DFT results

We ran HSE06 hybrid DFT on B on Si's site near the interface of SiO2 on the polar faces of 4H-SiC (1.5 Å into the 4H-SiC from interface 2, the C face, (000-1), of 4H-SiC against SiO2, at a site bonded to 4 C) (remark: one site in one model) and found that its net spin moment (charge state -1) is 0.00 μB, its length of the B atom's shortest bond, to C (charge state -1) is 1.739 Å and its intrinsic atomic orbital (IAO) charge of the B atom (charge state -1) is 0.06 e.
When an O vacancy with added 2 F near the interface of HfO2/SiO2 on Si(001) (model 2) (0.0 Å deep in Si, interface 1, top SiO₂/Si(001) interface) is calculated with HSE06 hybrid DFT (remark: one site in one model), the net spin moment (charge state 0) is 0.00 μB.
When an O vacancy with added N near the interface of amorphous Al2O3 on amorphous InGaZnO4 (2.0 Å into the amorphous Al2O3 from interface 2) is calculated with HSE06 hybrid DFT (remark: one site in one model; the passivant doesn't stay bonded at the defect; its depth differs with its charge), the net spin moment (charge state +4) is 1 μB, the length of the N atom's shortest bond, to O (charge state +4) is 1.320 Å, the intrinsic atomic orbital (IAO) charge of the N atom (charge state +4) is 0.13 e and the largest Hirshfeld spin of one atom, on N (charge state +4) is 0.63 μB.
When single Br atom on free-standing 1L h-BN with a four-atom vacancy of one B plus its three first neighbours (atom at the site where it lands) is calculated with rev-vdW-DF2 on r2SCAN+rVV10 geometries, the net spin moment is 1 μB.
We ran HSE06 hybrid DFT on N on O's site near the interface of SiO2 on the polar faces of GaN (1.3 Å into the amorphous SiO2 from interface 1, the Ga face, (0001), of GaN against SiO2, at a site bonded to 1 Ga + 1 Si) (remark: one site in one model) and found that its net spin moment (charge state +2) is 1 μB, its length of the N atom's shortest bond, to N (charge state +2) is 1.150 Å, its intrinsic atomic orbital (IAO) charge of the N atom (charge state +2) is -0.07 e and its largest Hirshfeld spin of one atom, on N (charge state +2) is 0.36 μB.
We ran rev-vdW-DF2 on r2SCAN+rVV10 geometries on one CO molecule on suspended graphene with a pore of one removed hexagon (six atoms) (fragments chemisorbed after dissociation) (remark: one such state, which may not be the lowest; the spin state depends on the k-mesh) and found that its net spin moment is 1.99 μB, its size of the largest atomic moment that opposes the main one (in its PAW sphere) is 0.46 μB and its size of the largest atomic moment (in its PAW sphere) is 0.72 μB.
When one Si atom on free-standing graphene with a six-atom hole (one ring) (at the transition state for permeation) is calculated with rev-vdW-DF2 on r2SCAN+rVV10 geometries (remark: the top is no saddle, but the path's highest minimum; the spin state depends on the k-mesh), the net spin moment is 0.00 μB, the size of the largest atomic moment that opposes the main one (in its PAW sphere) is 0.52 μB and the size of the largest atomic moment (in its PAW sphere) is 0.52 μB.
We ran HSE06 hybrid DFT on a near-interface V_Ga at Al₂O₃/In₀.₅Ga₀.₅As(110) (interface 2 (lower In₀.₅Ga₀.₅As (110) vs Al₂O₃), 9.1 Å into In₀.₅Ga₀.₅As, site with 4 As bonds) (remark: one site in one model; the defect moves or rebonds away from this site) and found that its net spin moment (charge state +1) is 0.00 μB and its shortest distance across the vacancy, As-As (charge state +1) is 2.47 Å.